With r2SCAN meta-GGA, we obtain for defect chalcopyrite Al$_{2}$HgSe$_{4}$ (at T = 600 K) a median MFP of heat-carrying phonons of 45 nm, a median group velocity of heat-carrying phonons of 1.8 km/s and a median τ of heat-carrying phonons of 19 ps.

Calculations on CuNb$_{3}$O$_{8}$ [P2$_{1}$/c] (at T = 300 K) with r2SCAN meta-GGA yield a lattice thermal conductivity κ$_{L}$ of 2.0 W/(m·K), a lattice thermal conductivity κ$_{l}$ in the absence of isotopic disorder of 2.0 W/(m·K), a lattice thermal conductivity including grain-boundary scattering (100 nm grains) of 1.7 W/(m·K), a lattice component of thermal diffusivity of 0.72 mm²/s, an isochoric volumetric heat capacity of 2.76 MJ/(m³ K) and a mode-heat-capacity-weighted average anharmonic linewidth as a percentage of frequency of 4.0.

With r2SCAN meta-GGA, we obtain for B$_{5}$LaO$_{9}$ [P2$_{1}$/c] a square root of the a-axis mean-square displacement of La at 298 K of 0.069 Å, a r.m.s. amplitude of vibration of lanthanum parallel to the b axis at 298 K of 0.074 Å, a root-mean-square displacement of lanthanum along the c axis at 298 K of 0.070 Å, a square root of the a-axis mean-square displacement of B at 298 K of 0.071 Å, a r.m.s. amplitude of vibration of boron parallel to the b axis at 298 K of 0.075 Å and a root-mean-square displacement of boron along the c axis at 298 K of 0.072 Å.

Calculations on O$_{6}$SrW$_{2}$ [C2/m] with r²SCAN+U yield a Sr phonon band center of 122 cm^-1, a W phonon band center of 176 cm^-1 and an O phonon band center of 456 cm^-1.

Calculations on ordered Ba$_{0.25}$Sr$_{0.75}$S [Cmmm] (at T = 300 K) with r²SCAN+rVV10 yield a lattice thermal conductivity κ$_{L}$ of 6.9 W/(m·K), a lattice thermal conductivity κ$_{l}$ in the absence of isotopic disorder of 6.9 W/(m·K), a lattice thermal conductivity including grain-boundary scattering (100 nm grains) of 3.7 W/(m·K), a lattice component of thermal diffusivity of 5.0 mm²/s, an isochoric volumetric heat capacity of 1.38 MJ/(m³ K) and a mode-heat-capacity-weighted average anharmonic linewidth as a percentage of frequency of 1.3.

Calculations on Ir$_{2}$Si [Pnma] with r2SCAN meta-GGA yield a plasma energy ħω_p along a of 3.5 eV, a Drude plasma frequency along b of 3.4 eV and an ω$_{p}$ (E ∥ c) of 2.9 eV.

With r2SCAN meta-GGA, we obtain for erbium copper germanide (ErCu2Ge2) [#139] a percentage change in lattice constant a for a volume change of 1% of 0.35 and a % change in c per 1% change in cell volume of 0.30.

With r2SCAN meta-GGA, we obtain for Lu$_{2}$O$_{2}$S [P$\bar{3}$m1] (at T = 300 K) a κ$_{ph}$ ∥ a of 17 W/(m·K), a lattice thermal conductivity along the b axis of 17 W/(m·K) and a κ$_{ph}$ ∥ c of 11 W/(m·K).

With r2SCAN meta-GGA, we obtain for B$_{4}$Ta$_{3}$ [Immm] an Eliashberg coupling constant λ of 0.37, a relative contribution of the three lowest phonon branches to λ of 25 %, a superconducting critical temperature T$_{c}$ of 0.30 K, an anisotropic T$_{c}$ of 0.36 K, a critical temperature T$_{c}$ estimated with McMillan's equation of 0.37 K and a critical temperature T$_{c}$ estimated with the Allen–Dynes equation of 0.37 K.

Calculations on AlInS$_{5}$Sr$_{2}$ [Cmc2$_{1}$] with HSE06 hybrid DFT yield an ε$_{∞}$ of 5.05, a refractive index n of 2.25, a birefringence δ of 0.081, an electronic zero-frequency reflectivity R(0) of 0.148 and an optical polarizability of 28.8 Å³ per formula unit.

With HSE06 + spin-orbit coupling, we obtain for free holes in Ca$_{4}$S$_{5}$Sn [I4] a highest power factor normalised by the relaxation time at 300 K of 39 ×10¹⁰ W/(m K² s), a highest power factor normalised by the relaxation time at 600 K of 58 ×10¹⁰ W/(m K² s) and a highest power factor normalised by the relaxation time at 900 K of 68 ×10¹⁰ W/(m K² s).

Calculations on I$_{12}$La$_{6}$NaOs [R$\bar{3}$] with r²SCAN+rVV10 (remark: without LO-TO splitting) yield a top zone-centre optical mode of 156 cm^-1.

With r²SCAN+rVV10, we obtain for Ca$_{3}$Sb$_{2}$ [P$\bar{3}$m1] a heat capacity per unit mass at constant volume and 298 K of 0.330 J g⁻¹ K⁻¹.

Calculations on AsPSr$_{2}$Zn [Cmc2$_{1}$] with HSE06 + spin-orbit coupling yield a σ$_{aa}$/τ at zero doping and T = 900 K of 0.00099 ×10¹⁸ per Ω m s, an intrinsic b-axis conductivity normalised by the relaxation time τ at 900 K of 0.00031 ×10¹⁸ per Ω m s and an intrinsic c-axis conductivity per unit relaxation time (σ$_{c}$/τ) at T = 900 K of 0.00049 ×10¹⁸ per Ω m s.

With r2SCAN meta-GGA, we obtain for BaGaAlO4 [C2] a maximum longitudinal piezoelectric modulus e of 0.95 C/m2, a maximum d$_{33}$ over all directions of 10.2 pC/N, a highest shear-mode piezoelectric charge coefficient of 15.3 pC/N, a magnitude of the hydrostatic piezoelectric strain constant of 6.1 pC/N, a maximum longitudinal g coefficient of 113 mV m/N and a maximum k_t² of 8.7 %.

Calculations on HgC$_{4}$N$_{2}$H$_{4}$Br$_{2}$ [C2/m] with r²SCAN and r²SCAN+rVV10 yield a highest LO frequency of the IR-active modes of 3178 cm^-1.

With HSE06 hybrid DFT, we obtain for Ba$_{2}$F$_{8}$Sn [C2/m] an ε$_{∞}$ of 2.08, a refractive index n of 1.44, a birefringence δ of 0.045, an electronic zero-frequency reflectivity R(0) of 0.033 and an optical polarizability of 12.8 Å³ per formula unit.

With r²SCAN+rVV10, we obtain for C$_{12}$H$_{16}$MgO$_{8}$ [P2$_{1}$/c] a Mg phonon band center of 331 cm^-1, a H phonon band center of 1677 cm^-1, a C phonon band center of 854 cm^-1 and an O phonon band center of 519 cm^-1.

As measured, La2O7Si2 (phase not stated) has a refractive index of 1.752 (at 589 nm, least principal value). Calculations on G-La$_{2}$O$_{7}$Si$_{2}$ [P2$_{1}$/c] with HSE06 hybrid DFT yield an ε$_{∞}$ of 3.08, a refractive index n of 1.75, a birefringence δ of 0.006, an electronic zero-frequency reflectivity R(0) of 0.075 and an optical polarizability of 15.4 Å³ per formula unit.

Calculations on BaGe$_{7}$P$_{12}$ [R$\bar{3}$] with HSE06 + spin-orbit coupling yield a Seebeck coefficient S (undoped, DOS scattering, 900 K) of 522 uV/K.

Experiment gives HgS (P3221) an electronic permittivity of 7.9 (α, along c), a refractive index of 3 (vermilion) and a size of the birefringence of 0.351 (cinnabar, single crystal, at 589 nm). Calculations on α-HgS with r²SCAN and r²SCAN+rVV10 yield an ε$_{∞}$ of 7.65, an ionic dielectric constant of 9.22, a refractive index n of 2.77, a birefringence δ of 0.307, an electronic zero-frequency reflectivity R(0) of 0.220 and an optical polarizability of 7.84 Å³ per formula unit.

Calculations on CrFe$_{2}$O$_{12}$P$_{3}$ [R$\bar{3}$c] with r²SCAN+U and HSE06 yield a static k value of 9.

Calculations on WMoTe3Se [P3m1] with r²SCAN+rVV10 and r²SCAN yield an elastic modulus c$_{11}$ of 149 GPa, an elastic modulus c$_{12}$ of 32.4 GPa, an elastic modulus c$_{13}$ of 11.4 GPa, an elastic modulus c$_{33}$ of 44.9 GPa, an elastic modulus c$_{44}$ of 17.6 GPa and an elastic modulus c$_{14}$ of 0.0 GPa.

With r2SCAN meta-GGA, we obtain for perovskite NO$_{2}$SrTa (remark: has imaginary modes) a wavenumber of the most imaginary phonon mode of -256 cm^-1 and an upper limit of the phonon spectrum of 917 cm^-1.